DFT results

Sr2ScPd3Sb4 [P-4m2] / r2SCAN / imaginary part of the interband dielectric function at 3 eV: 11 / imaginary part of the interband dielectric function at 5 eV: 7.1
Ru3BaGe6 [Cmcm] / r2SCAN / imaginary part of the interband dielectric function at 3 eV: 16 / imaginary part of the interband dielectric function at 5 eV: 11
Sc2IrGe3 [Cm] / r2SCAN / imaginary part of the interband dielectric function at 0.5 eV: 61 / imaginary part of the interband dielectric function at 0.75 eV: 47 / imaginary part of the interband dielectric function at 1 eV: 41 / imaginary part of the interband dielectric function at 1.25 eV: 37 / imaginary part of the interband dielectric function at 1.5 eV: 26 / imaginary part of the interband dielectric function at 2 eV: 24
Sn3Mg6Sr2 [P-62m] / r2SCAN / imaginary part of the interband dielectric function at 0.5 eV: 23 / imaginary part of the interband dielectric function at 0.75 eV: 22 / imaginary part of the interband dielectric function at 1 eV: 9.4 / imaginary part of the interband dielectric function at 1.25 eV: 14 / imaginary part of the interband dielectric function at 1.5 eV: 23 / imaginary part of the interband dielectric function at 2 eV: 23
ZnGa2Al [P4/mmm] / r2SCAN / imaginary part of the interband dielectric function at 3 eV: 5.6 / imaginary part of the interband dielectric function at 5 eV: 1.0
NiTi2Zr [Cmcm] / r2SCAN / imaginary part of the interband dielectric function at 0.5 eV: 40 / imaginary part of the interband dielectric function at 0.75 eV: 40 / imaginary part of the interband dielectric function at 1 eV: 41 / imaginary part of the interband dielectric function at 1.25 eV: 39 / imaginary part of the interband dielectric function at 1.5 eV: 34 / imaginary part of the interband dielectric function at 2 eV: 27
BiCu2Pd9 [P4/mmm] / r2SCAN / imaginary part of the interband dielectric function at 0.5 eV: 141 / imaginary part of the interband dielectric function at 0.75 eV: 86 / imaginary part of the interband dielectric function at 1 eV: 57 / imaginary part of the interband dielectric function at 1.25 eV: 42 / imaginary part of the interband dielectric function at 1.5 eV: 33 / imaginary part of the interband dielectric function at 2 eV: 20
Sn2InTe3 [Immm] / r2SCAN+rVV10 / imaginary part of the interband dielectric function at 3 eV: 18 / imaginary part of the interband dielectric function at 5 eV: 3.1
ordered RuGa0.5Al0.5 [P4/mmm] / r2SCAN / imaginary part of the interband dielectric function at 3 eV: 12 / imaginary part of the interband dielectric function at 5 eV: 5.6
Y3PdPt8 [R3m] / r2SCAN / imaginary part of the interband dielectric function at 3 eV: 13 / imaginary part of the interband dielectric function at 5 eV: 6.9
GaPt2La [Pnma] / r2SCAN / imaginary part of the interband dielectric function at 3 eV: 14 / imaginary part of the interband dielectric function at 5 eV: 7.1
In2Ni3Sr [P6/mmm] / r2SCAN / imaginary part of the interband dielectric function at 3 eV: 12 / imaginary part of the interband dielectric function at 5 eV: 6.1